First-principles data

Formula	Space group	Case	Theory	Remark	Result
TiSi2	Cmcm	unsupported (110) film with a thickness of 0.46 nm, made, 8 atomic layers, symmetric Si termination, as-cut d_12 = 0.40 Å to the subsurface Si layer, T = 300 K, I ∥ [1-10]	r2SCAN	not checked against measurements	ballistic conductance per width 3.75 G₀/nm; ballistic conductance per cross-sectional area 0.638 ×10¹⁵ S/m²; ratio to the bulk's ballistic conductance per area 2.68; ratio to the bulk's conductivity (at the same constant relaxation time) 2.73
fluorinated anatase TiO2(101), with 10.3 F per nm²	-	reaction Ti* + 4 F* + Hhfac(g) → Ti vacancy + TiF3(hfac)(g) + HF(g) at a top Ti atom (originally bonded to 4 O and 2 F), lateral cell area of 1.16 nm²	r²SCAN+rVV10	this method missed its lab check on which materials etch	overall reaction energy per atom removed 3.74 eV
polar orthorhombic (Pca21) Hf0.5Zr0.5O2 with W on 12.5% of the cation sites and compensating vacancies on 6.25% of the cation sites	-	stress-free, one quasi-random Zr14Hf12W4O64 cell	r2SCAN	not checked against measurements; the polar phase is strongly distorted; uncertain, as one strain is very soft	Hill bulk modulus 133 GPa; Hill shear modulus 60 GPa
bare copper(111)	-	reaction HfCl4 → HfCl3* + Cl* at a full inhibitor layer of 2,2,6,6-tetramethyl-3,5-heptanedione (enol) (bound by Hthd → C11H19O2* + ½ H2; 1.3 per nm²), surface cell area 1.48 nm², p = 10 Pa	transition-state theory on optB88-vdW//r²SCAN+rVV10	not checked against measurements; an unconfirmed saddle; includes a rearrangement of the surface; the inhibitors move aside, over an unknown barrier; with estimated vibrations	log10 of the net rate per site in s⁻¹, ignoring competing reactions (150 °C) 4.2; log10 of the net rate per site in s⁻¹, ignoring competing reactions (250 °C) 4.1; log10 of the net rate per site in s⁻¹, ignoring competing reactions (350 °C) 4.1